DFT results

r2SCAN+rVV10 gives the band of the antisymmetric Hf-Cl stretch of Cl bonded to Hf (2 modes per cell) at the reacting site after the step Si-H* + HfCl4 → Si-HfCl3* + HCl on Si(111) with each topmost Si atom capped by a single H (1.2 nm² cell) (remark: the product may have lower forms) an ω$_{harm}$ (intensity-weighted mean) of 398 cm-1.

r2SCAN+rVV10 gives the band of the O-H stretch of weakly hydrogen-bonded OH bonded to Si (the lower in wavenumber of 2 such; one mode per cell) at the reacting site after the step Hf-O-H* + HfCl4 → Hf-O-HfCl3* + HCl (earlier: HfCl4 binds at O-H and loses Cl as HCl, then H2O replaces the grafted group's Cl with OH, releasing HCl (three times)) on α-cristobalite SiO2(101) with 4.9 single silanols per nm² (1.6 nm² cell) (remark: such values missed their lab check in r2SCAN+rVV10; the product may have lower forms) a harmonic vibrational wavenumber ν̃ of 3641 cm-1 and a vibrational wavenumber in the harmonic approximation with hydrogen exchanged for deuterium of 2652 cm-1.

PBEsol at r2SCAN's lattice gives a magnesium–hydrogen defect pair ($\mathrm{Mg_{Ga}}$–$\mathrm{H_{i}}$) in gallium nitride (charge 0, Cs symmetry, local vibrational mode: the 3rd highest of 4, a bend or wag of H across its bond to N) an ω$_{harm}$ of 961 cm-1.

DFT-r2SCAN gives a zirconium–hydrogen defect pair ($\mathrm{Zr_{Hf}}$–$\mathrm{H_{i}}$) in monoclinic hafnium oxide (space group No. 14) (charge -1, C1 symmetry, local vibrational mode: the highest of 3) an ω$_{harm}$ of 1516 cm-1 and a harmonic vibrational frequency of the deuterated defect (H → D) of 1086 cm-1.

PBEsol at r2SCAN's lattice predicts that Si on C's site next to interstitial O in 4H-SiC (space group P63mc) (4H polytype, charge +2, C1 symmetry, local vibrational mode: the highest of 5, mostly of atoms other than the defect's O and Si, in a phonon gap) (remark: its lab check passed, but had no case like this) has an ω$_{harm}$ of 701 cm-1.

PBEsol at r2SCAN's lattice gives a carbon–chlorine defect pair ($\mathrm{C_{Al}}$–$\mathrm{Cl_{O}}$) in α-alumina (charge +2, C1 symmetry, local vibrational mode: the 3rd highest of 3, mostly of atoms other than the defect's C) (remark: its lab check passed, but had no case like this) an ω$_{harm}$ of 1062 cm-1.

RPBE at r2SCAN's lattice predicts that N on O's site next to a vacancy of O in Si2N2O (space group Cmc21) (charge +1, Cs symmetry, local vibrational mode: the highest of 2, an asymmetric Si-N-Si stretch) (remark: its lab check passed, but had no case like this; the structure may be metastable in r2SCAN) has an ω$_{harm}$ of 1292 cm-1.

DFT-r2SCAN predicts that a silicon–vacancy defect pair ($\mathrm{Si_{Hf}}$–$\mathrm{V_{Zr}}$) in ordered Hf$_{0.5}$Zr$_{0.5}$O$_2$ (space group No. 7) (polar orthorhombic phase, Hf and Zr in alternate (001) planes, charge -4, C1 symmetry, local vibrational mode: the 4th highest of 4, mostly of atoms other than the defect's Si) (remark: its lab check passed, but had no case like this; may lie within the host's longitudinal optical band) has an ω$_{harm}$ of 824 cm-1 and a harmonic wavenumber for ²⁸Si → ³⁰Si isotopic substitution at the Si atom of the defect of 820 cm-1.

DFT-PBEsol predicts that the band of the scissor of NH2 bonded to Hf and Si (the lower in wavenumber of 2 such; 2 modes per cell) at the reacting site after the step N-H* + Hf(OMe)4 → N-Hf(OMe)3* + MeOH on β-Si3N4(0001) with 6.0 NH2 and 6.0 NH per nm² (1.5 nm² cell) (remark: such values missed their lab check in r2SCAN+rVV10; the product may have lower forms) has an ω$_{harm}$ (intensity-weighted mean) of 1474 cm-1.

r2SCAN+rVV10 predicts that the band of the symmetric C-H stretch of CH3 bonded to N (6 modes per cell) at the reacting site after the step Si-H* + Hf(NMe2)4 → Si-Hf(NMe2)3* + HNMe2 on H:Si$_{0.5}$Ge$_{0.5}$(100)-2×1 with both atoms of every dimer singly H-terminated (1.2 nm² cell) (remark: one random arrangement of the alloy; the product may have lower forms) has an ω$_{harm}$ (intensity-weighted mean) of 2937 cm-1, an anharmonic wavenumber estimated from a Morse potential of 2806 cm-1 and a vibrational wavenumber in the harmonic approximation with hydrogen exchanged for deuterium of 2108 cm-1.

ωB97X-D3(BJ) predicts that gaseous AsO2⁺ (singlet, cation of: arsenic dioxide) has a mode 1 harmonic frequency (3 modes sorted low to high) of 644 cm-1, a mode 2 harmonic frequency (3 modes sorted low to high) of 712 cm-1 and a mode 3 harmonic frequency (3 modes sorted low to high) of 1009 cm-1.

ωB97X-D3(BJ) gives gaseous WOS2 (name: oxodisulfidotungsten) a mode 1 harmonic frequency (6 modes sorted low to high) of 171 cm-1, a mode 2 harmonic frequency (6 modes sorted low to high) of 218 cm-1, a mode 3 harmonic frequency (6 modes sorted low to high) of 286 cm-1, a mode 4 harmonic frequency (6 modes sorted low to high) of 561 cm-1, a mode 5 harmonic frequency (6 modes sorted low to high) of 570 cm-1 and a mode 6 harmonic frequency (6 modes sorted low to high) of 1034 cm-1.

r2SCAN+rVV10 predicts that a loss peak (mostly the Ge-H stretch of GeH bonded to three Ge) in the infrared difference spectrum (after less before, reacting groups only, field normal to the surface, 20 cm-1 line width) of the step I* + H* → HI(g) (at facing atoms of two dimer rows (Ge-I and Ge-H)) on otherwise unpassivated Ge(001)-2×1 surface (2.6 nm² cell) (remark: the product may have lower forms) has a harmonic vibrational wavenumber ν̃ of 2084 cm-1.

RPBE at r2SCAN's lattice gives a vacancy–hydrogen defect pair ($\mathrm{V_{O}}$–$\mathrm{H_{i}}$) in IGZO (space group No. 10) (Ga and Zn ordered in rows, charge +1, Cs symmetry, local vibrational mode: the 3rd highest of 3) a harmonic vibrational frequency (84-site supercell, single k-point) of 971 cm-1.

PBEsol at r2SCAN's lattice predicts that an aluminum–carbon defect pair ($\mathrm{Al_{In}}$–$\mathrm{C_{O}}$) in bixbyite indium oxide (charge +2, C1 symmetry, local vibrational mode: the 3rd highest of 7) (remark: its lab check passed, but had no case like this; the structure may be metastable in r2SCAN) has an ω$_{harm}$ of 793 cm-1.